BeRh (space group P213, cubic) by r2SCAN -> net spin moment 0.00 μ_B/atom
CoAlH6 (space group R-3) by PBEsol -> net spin moment 0.00 μ_B/atom
CdGeO3 (space group P-31c) by HSE06 -> net spin moment 0.00 μ_B/atom
LaBi2Te2I5 (space group Pm) by HSE06+D3 -> net spin moment 0.00 μ_B/atom